diamond cubic silicon, Nb_{Si} center, charge 0, spin 1/2, about D2d symmetry, nucleus: Si with 4 Si at 2.34 to 2.36 Å, 3.88 Å from the atom with the most spin, mean of 8 alike by DD-PBE0 on HSE06 geometries (remark: the isotropic part lacks core polarization) => isotropic ²⁹Si hyperfine coupling a -29.8 MHz, axial ²⁹Si hyperfine coupling b (A∥ = a + 2b) -1.13 MHz
4H-silicon carbide (P63mc, #186), N_{C}-O_{C} pair, 4H polytype, charge 0, spin 1/2, on the hexagonal site of C and the quasi-cubic site of C, about Cs symmetry, nucleus: Si with 3 C at 1.86 to 2.00 Å and 1 Si at 2.47 Å, 2.47 Å from the atom with the most spin by HSE06 hybrid DFT (remark: this charge is never the stable one; the isotropic part lacks core polarization) => isotropic ²⁹Si hyperfine coupling a -24.4 MHz, axial ²⁹Si hyperfine coupling b (A∥ = a + 2b) -2.13 MHz
beta-silicon nitride (P63/m, #176), O_{N} center, charge -2, spin 1/2, on the N site with 3 Si at a mean 1.74 Å, about C1 symmetry, nucleus: Si with 1 O at 1.68 Å and 3 N at 1.79 to 1.83 Å, 2.92 Å from the atom with the most spin by PBEsol on HSE06 geometries (remark: this charge is never the stable one; the isotropic part lacks core polarization) => isotropic ²⁹Si hyperfine coupling a -300 MHz, axial ²⁹Si hyperfine coupling b (A∥ = a + 2b) -16.0 MHz
α-quartz SiO2 (P3221), Ge on Si's site next to a vacancy of O, charge +1, spin 1/2, about C1 symmetry, nucleus: Si with 4 O at 1.58 to 1.81 Å, part of the defect, 4.37 Å from the atom with the most spin by HSE06 hybrid DFT (remark: this charge is never the stable one; the isotropic part lacks core polarization) => isotropic ²⁹Si hyperfine coupling a 0.15 MHz, axial ²⁹Si hyperfine coupling b (A∥ = a + 2b) -0.26 MHz